DFT results

When ordered W0.5Mo0.5Se0.75Te1.25 [P3m1] is calculated with PBE, the theoretical gap between the highest occupied and lowest unoccupied levels is 0.163 eV.

We ran r2SCAN on a neutral Ta vacancy in TaNbN [P31m] (27-atom cell) and found that its D(E) averaged from about 0.4 eV below to about 0.4 eV above EF is 0.364 states/eV per atom.

We ran PBE on the (11-20) surface of MnCo [P-6m2] (8.5 Å film) (remark: doubtful: it includes the strain energy of another functional's geometry) and found that its surface energy is 3.38 J m-2.

When K2AgVS4 [Fddd] is calculated with r2SCAN, the hole effective mass (harmonic mean over directions) is 1.225 m₀.

When the β-Y2Si2O7(110) surface (10.8 Å thick layer) is calculated with PBE, the theoretical energy band gap is 4.21 eV.

We ran PBEsol on the TaN(10-10) surface [P-62m] (12.0 Å thick layer) and found that its work function φ is 4.45 eV. Experiment gives TaN (phase not stated) a work function of 4.3 eV (film, approximate, gate metal).

We ran r2SCAN on a sheet of CdCl2 [R-3m] (3 layers) and found that its EA is 4.08 eV.

When In4ScAlAs5N [P3m1] is calculated with r2SCAN, the E_f is -0.43 eV/atom.